Simulation summary

At the PBE+D3(BJ) level, Hf4SSe5Te2 [#156] (same cell size and shape as Pt4SSe5Te2) shows a mean distance to the nearest neighbour of 2.590 Å and a mean distance from the Hf site to its 6 nearest neighbours of 2.613 Å. According to r2SCAN meta-GGA, Si5Sn [#156] (shear strain of +2.4% between the [0001] and [11-20] directions) has a mean distance to the nearest neighbour of 2.384 Å, a shortest distance from Sn to its first shell of neighbours of 2.501 Å and a longest distance from Sn to its first shell of neighbours of 2.597 Å. According to GGA-PBEsol, monoclinic O3W [#14] (shear strain of +2.4% between the [010] and [100] directions) (remark: doubtful: the cells may differ in a second way, such as a distortion that only some of them made, so their differences needn't come from the stated change) has a mean distance to the nearest neighbour of 1.810 Å, a shortest distance from W to its first shell of neighbours of 1.789 Å and a longest distance from W to its first shell of neighbours of 2.096 Å. At the GGA-PBEsol level, Y2NClI2 [P-4m2] (on the lattice of La2NClI2) shows a mean distance to the nearest neighbour of 2.942 Å and a mean distance from the Y site to its 4 nearest neighbours of 2.709 Å.